First-principles data

- TaNbC2 (C2/m), +1.6% uniaxial strain along [001]: DFT (PBEsol) volume 11.1 Å³ per atom
- TiTa (I41/amd): DFT (PBEsol) volume 17.0 Å³ per atom
- orthorhombic InGa2PAs2 (Imm2): DFT (PBEsol) volume 23.5 Å³ per atom
- tetragonal BaAl2TiO6 (P4/mmm): DFT (PBE) volume 10.7 Å³ per atom
- trigonal In2GaN2Sb (P3m1): SevenNet-l3i5 (machine-learned potential) volume 19.2 Å³ per atom
- cubic TiW (Pm-3m), -0.5% equibiaxial strain in (001): EAM (force field) volume 16.5 Å³ per atom
- monoclinic Zr4V4W3Re (C2/m), uniaxially strained by +2% along [100]: AM05 volume 17.1 Å³ per atom
- cubic Mg4TeO7 (F-43m): DFT (PBEsol) volume 13.3 Å³ per atom
- tetragonal Fe3Pt2Co3 (P-4m2), -1% equibiaxial strain in (001): EAM (force field) volume 11.8 Å³ per atom
- tetragonal Cu2YGaS4 (I-4): DFT-LDA volume 19.7 Å³ per atom
- trigonal WVS2Se2 (P3m1): PBE+D3(BJ) volume 18.2 Å³ per atom
- tetragonal In2SbAs (I-42d): DFT (PBE) volume 33.4 Å³ per atom
- NbV3O8 (Cmmm): CHGNet 0.3.0 (machine-learned potential) volume 10.9 Å³ per atom
- Hf3Si3N8 (R3): PET-OMAD-S (machine-learned potential) volume 11.6 Å³ per atom
- tetragonal NiGa2Se4 (I-42m), +0.5% equibiaxial strain in (001): SevenNet-0 (machine-learned potential) volume 24.1 Å³ per atom
- trigonal Cd4S3Te (P3m1): Stillinger-Weber (force field) volume 26.9 Å³ per atom